Simulation summary

Formula, Space group, Case, Functional, Remark, Result
Mg2ZnCdO4, I-4, -, MACE-MPA-0 (machine-learned potential), -, bulk modulus 101 GPa
LiTlS, P4/nmm, -, LDA, -, hole mass (harmonic mean over directions) 0.466 m_e
Mg4IrRhSn2, P-6m2, -, rVV10, -, formation energy -0.38 eV per atom
Al4Ga, I4/m, -, HSE, without LO-TO splitting, highest zone-center phonon frequency 282 cm⁻¹
TiNiCuZn, F-43m, -, r2SCAN-L, -, formation energy -0.26 eV per atom
BaSr3Mg2As4, Cm, -0.75% uniaxial strain along [001], GGA-PBEsol, doubtful, mean electronic relative permittivity 9.126; long-wavelength refractive index (mean over directions) 3.021
Al2CS, P-4m2, at 4.5 GPa, GW (G0W0@r2SCAN), -, computed smallest direct gap 2.498 eV
NaBrCl2, R-3m, -, vdW-DF-cx, -, formation energy -1.10 eV per atom